First-principles data

We ran rev-vdW-DF2 on the reaction Rh(EtCp)(cod)* → Rh(cod)* + (EtCp)* on Rh(211) precovered with 7.3 CO per nm² (1.78 nm² cell, cod: 1,5-cyclooctadiene) and found that its rhodium-carbon distance in the activated complex (bond being broken) is 2.84 Å, its ν_imag of the transition state (magnitude, slab frozen) is 61 cm^-1, its net adsorbate charge at the transition state from Bader analysis is 0.68 e and its zero-point energy correction to the forward activation energy is -0.06 eV.